Calculated properties

DFT (PBEsol) gives Ga₂Ge₂Te₇ (C2/m) (in the Sc₂Ge₂Te₇ lattice) a mean distance to the nearest neighbour of 2.672 Å and a mean distance from the Ga site to its 6 nearest neighbours of 2.906 Å. DFT (r2SCAN) predicts that Ge₂Si₇C (Imm2) (+3% [010]/[100] shear strain) has a mean distance to the nearest neighbour of 2.260 Å, a shortest distance from Ge to its first shell of neighbours of 2.175 Å and a longest distance from Ge to its first shell of neighbours of 2.358 Å. DFT (r2SCAN) predicts that CrRhNi₂ (F222) ((001) plane strained biaxially by +2.4%, remaining dimensions unchanged) has a mean distance to the nearest neighbour of 2.598 Å, a shortest distance from Cr to its first shell of neighbours of 2.595 Å and a longest distance from Cr to its first shell of neighbours of 2.616 Å. DFT (PBEsol) predicts that RbLiHgTe2 (I-4m2) (on the lattice of CsLiHgTe2) has a mean distance to the nearest neighbour of 3.077 Å and a mean distance from the Rb site to its 8 nearest neighbours of 3.886 Å. r²SCAN+D3(BJ) gives W₃MoSe₆Te₂ (Pmm2) (+6.75% [010]/[001] shear strain) a mean distance to the nearest neighbour of 2.559 Å, a shortest distance from Se to its first shell of neighbours of 2.518 Å and a longest distance from Se to its first shell of neighbours of 2.549 Å. DFT (r2SCAN) gives TiTaRe3 (Fmm2) (-3.6% biaxial strain in the (001) plane, other dimensions held) a mean distance to the nearest neighbour of 2.626 Å, a shortest distance from Ta to its first shell of neighbours of 2.649 Å and a longest distance from Ta to its first shell of neighbours of 2.711 Å. DFT (r2SCAN) gives Ga4AlBP4Sb2 (Cm) (on the lattice of Ga4AlBAs4Sb2) a mean distance to the nearest neighbour of 2.313 Å and a mean distance from the P site to its first shell of neighbours of 2.338 Å. DFT (PBEsol) predicts that MgMnRu₂ (R3̄m) ((0001) plane strained biaxially by +3%, remaining dimensions unchanged) has a mean distance to the nearest neighbour of 2.570 Å, a shortest distance from Mg to its first shell of neighbours of 2.606 Å and a longest distance from Mg to its first shell of neighbours of 2.651 Å. DFT (r2SCAN) predicts that PdAg₃Au₃In₅ (P3m1) (in the PdNi₃Au₃In₅ lattice) has a mean distance to the nearest neighbour of 2.725 Å and a mean distance from the Ag site to its 10 nearest neighbours of 2.742 Å. DFT (r2SCAN) gives CdHg3S4 (R3m) (+2.4% uniaxial strain along [11-20], other dimensions held) a mean distance to the nearest neighbour of 2.583 Å, a shortest distance from S to its first shell of neighbours of 2.570 Å and a longest distance from S to its first shell of neighbours of 2.595 Å. DFT (r2SCAN) gives CoPtGeSi (Pmc2₁) (+3.6% [001]/[100] shear strain) a mean distance to the nearest neighbour of 2.338 Å, a shortest distance from Co to its first shell of neighbours of 2.295 Å and a longest distance from Co to its first shell of neighbours of 2.925 Å. DFT (PBEsol) predicts that W₃VO₈ (Pm) (in the Ti₃VO₈ lattice) has a mean distance to the nearest neighbour of 1.860 Å and a mean distance from the W site to its 5 nearest neighbours of 1.937 Å. DFT (r2SCAN) gives ε-W₂C (uniaxially strained by +1.6% along [0001], zero transverse strain) a mean distance to the nearest neighbour of 2.113 Å, a shortest distance from W to its first shell of neighbours of 2.108 Å and a longest distance from W to its first shell of neighbours of 2.130 Å. hybrid DFT (HSE06) gives Na2SrBe2F8 (R-3m) (+2.4% shear strain between [11-20] and [1-100]) a mean distance to the nearest neighbour of 1.751 Å, a shortest distance from Na to its first shell of neighbours of 2.368 Å and a longest distance from Na to its first shell of neighbours of 3.068 Å. rev-vdW-DF2 gives LiO₂Br (Cmcm) (in the LiO₂Cl lattice) a mean distance to the nearest neighbour of 1.804 Å and a mean distance from the Br site to its 2 nearest neighbours of 1.749 Å. DFT (PBEsol) predicts that Mn₄GaGe₃ (R3) ((101̄0) plane strained biaxially by +3.6%, remaining dimensions unchanged) has a mean distance to the nearest neighbour of 2.431 Å, a shortest distance from Ge to its first shell of neighbours of 2.395 Å and a longest distance from Ge to its first shell of neighbours of 3.024 Å. DFT (r2SCAN) gives TiV2Mo (Immm) (on the lattice of TiV2Cr) a mean distance to the nearest neighbour of 2.530 Å and a mean distance from the Mo site to its 8 nearest neighbours of 2.561 Å. DFT (r2SCAN) gives YZnAl (Imm2) (on the lattice of YZnGa) a mean distance to the nearest neighbour of 2.699 Å and a mean distance from the Al site to its 3 nearest neighbours of 2.529 Å. DFT (r2SCAN) predicts that CaPt₃Si₂ (P6/mmm) (in the CaNi₃Si₂ lattice) has a mean distance to the nearest neighbour of 2.439 Å and a mean distance from the Pt site to its 8 nearest neighbours of 2.459 Å. DFT (r2SCAN) predicts that Ta₆IrRh (Pm3̄) (in the Mo₆IrRh lattice) has a mean distance to the nearest neighbour of 2.553 Å and a mean distance from the Ta site to its 14 nearest neighbours of 2.883 Å. hybrid DFT (HSE06) gives Sr₄Ti₃O₁₀ (I4/mmm) (+1.5% [110]/[001] shear strain) a mean distance to the nearest neighbour of 2.099 Å, a shortest distance from Ti to its first shell of neighbours of 1.935 Å and a longest distance from Ti to its first shell of neighbours of 1.987 Å. DFT (r2SCAN) predicts that Cd₂Pb₄Se₃S₃ (P1) (in the Cd₂Hg₄Se₃S₃ lattice) has a mean distance to the nearest neighbour of 2.744 Å and a mean distance from the Pb site to its 4 nearest neighbours of 2.980 Å. DFT (r2SCAN) gives A15 Nb₃In ((001) plane strained biaxially by +2%, remaining dimensions unchanged) a mean distance to the nearest neighbour of 2.740 Å, a shortest distance from In to its first shell of neighbours of 2.990 Å and a longest distance from In to its first shell of neighbours of 3.016 Å. hybrid DFT (HSE06) predicts that zinc-blende CdSe (F4̄3m) (uniaxially strained by +2.25% along [111], zero transverse strain) has a mean distance to the nearest neighbour of 2.679 Å, a shortest distance from Se to its first shell of neighbours of 2.679 Å and a longest distance from Se to its first shell of neighbours of 2.693 Å.